First-principles data

At the r2SCAN+rVV10 level, a short-circuited Mo(110)/wurtzite Zn0.67Mg0.33O(0001)/Mo(110) capacitor (8 cation planes thick, ordered alloy with zigzag chains of the rarer cation, bcc Mo strained to fit the film, single domain, planes counted from the interface that the polarization points away from) (remark: not checked against measurements; the electrode is strained by up to 5.3%; an interface reacted) shows a DOS at the Fermi level in cation layer 7 of 0.0064 per eV per cation and a DOS at the Fermi level in cation layer 8 of 0.056 per eV per cation.
According to PBEsol, the band of the antisymmetric C-H stretch of CH3 bonded to Si (6 modes per cell) at the reacting site after the step SiMe3(NMe2) → SiMe3* + NMe2* on bare InAs(110) surface (supercell cross-section 1.6 nm²) (remark: not checked against measurements; the product may have lower forms; rough, from few k-points) has an integrated IR absorption intensity per cell, summed over both in-plane polarisations of 14 km/mol.
At the r2SCAN on HSE06 geometries level, Si incorporated on the Al sublattice paired with Zr incorporated on the Al sublattice in aluminum nitride (AlN) (charge 0, spin 1, about C1 symmetry, nucleus: Al with 4 N at 1.83 to 1.90 Å, 3.21 Å from the atom with the most spin) (remark: the isotropic part lacks core polarization) shows an isotropic hyperfine parameter a for ²⁷Al of 16.1 MHz and an axial part b of the aluminum-27 hyperfine interaction (A∥ = A_iso + 2b) of 0.81 MHz.
At the HSE06 on r2SCAN+rVV10 geometries level, bulk crystalline Al0.86B0.14N with a wurtzite lattice (ordered alloy with zigzag chains of the rarer cation, stress-free) (remark: not checked against measurements) shows a computed bandgap of 5.9 eV.
According to binary-encounter-Bethe (BEB) theory on G0W0 levels//ωB97X-D3(BJ), gaseous GeHI3 (name: triiodogermane) (remark: this method missed its lab check) has a maximum total electron-impact ionization cross section of 20.5 Å².
According to r2SCAN on HSE06 geometries, F incorporated on the O sublattice paired with an O-site vacancy in α-quartz germanium dioxide (P3_121, No. 152) (charge 0, spin 1/2, about C1 symmetry, nucleus: Ge with 2 O at 1.78 to 1.79 Å, 2.77 Å from the atom with the most spin) (remark: this charge is never the stable one) has a ⁷³Ge quadrupolar coupling constant of -83.8 MHz and a spin density integrated over the atom's Voronoi cell of 0.268 electrons.
At the HSE06 on r2SCAN geometries level, heavily Zn-doped GaAlAs2 (P-4m2) with 6.25% substitution on the Ga sublattice (6.8×10²⁰ cm⁻³) (neutral dopants arranged periodically in an ordered alloy, fixed undoped r2SCAN cell, without spin-orbit interaction) (remark: this method missed its lab check) shows a Burstein–Moss shift of the undoped host at the same hole concentration in the rigid-band approximation of 0.254 eV, a conductivity effective mass of the undoped host with the same number of holes in the rigid-band model of 0.470 m_0 and a bare plasma frequency ω_p of the pristine host under rigid-band p-type doping to the same carrier density of 1.42 eV.
At the HSE06 ΔSCF on r2SCAN+rVV10 geometries level, a surface Hf atom (bonded to 5 O, and to O of the adsorbate; 1.8 Å below the adsorbate-free surface's top heavy atom) beside reacted acetylacetone (enol) (split into C5H7O2 (on Hf) and H (on O)) on bare non-crystalline HfO2 (adsorption density 0.84 nm⁻²) (remark: its lab check passed, but had no case like this; one small patch, and a learned potential made the glass; its calibration, in a metal, may not carry over; other products may be lower; less sure for a transition metal in a compound) shows a Hf 4f7/2 BE (vs. E_vac of the adsorbate-free surface, one-point calibration to experiment) of 22.11 eV.
At the PBEsol on HSE06 geometries level, F on O's site next to Fe on Ga's site in beta-Ga2O3 (C2/m) (charge 0, spin 2, on the O site with 3 Ga at a mean 1.91 Å and the Ga site with 6 O at a mean 2.00 Å, about C1 symmetry, nucleus: Ga with 4 O at 1.81 to 1.86 Å, 3.37 Å from the atom with the most spin) (remark: the isotropic part lacks core polarization) shows a gallium-69 contact hyperfine constant of 12.4 MHz and a dipolar hyperfine coupling T(⁶⁹Ga) (A∥ = A_iso + 2T) of 0.84 MHz.
According to r2SCAN, Mg incorporated on the Ga sublattice paired with P incorporated on the N sublattice in gallium nitride (GaN) (ground-state structure at each charge state q) (remark: not checked against measurements) has a lowest principal elastic dipole moment at charge 0 (positive sign: defect expands the lattice) of 12.0 eV, an intermediate principal elastic dipole component, charge 0 (sign convention: positive = expansive) of 23.8 eV and an elastic dipole tensor, max. principal value (q = 0, > 0 for expansion) of 23.8 eV.
According to r2SCAN, an O atom (bonded to 1 In, 2 Ga and 1 Zn; 3.22 Å from the defect) at an O vacancy holding two H (charge 0; as two H on metals; the missing O was bonded to 2 Ga and 1 Zn; nearest metals Ga at 1.7 Å, Zn at 2.6 Å, Ga at 2.6 Å, Ga at 3.1 Å and Ga at 3.1 Å) in amorphous mixed oxide of indium, gallium and zinc in the atomic proportions 1:2:1 (remark: not checked against measurements; a learned potential made the glass; includes a lasting rearrangement of the glass; with the core hole its sign may differ) has an O 1s XPS binding energy shift (initial-state approximation) referenced to the mean of all O sites in the defect-free film of 0.28 eV and an initial-state chemical shift of the O 1s XPS binding energy from the same atom's defect-free value of 0.07 eV.
According to optB88-vdW//rev-vdW-DF2, HF adspecies on the Al termination of Ni2Al3(10-11) (remark: the same calculation in rev-vdW-DF2 missed its lab check) has an E_ads (negative if bound) of -0.37 eV.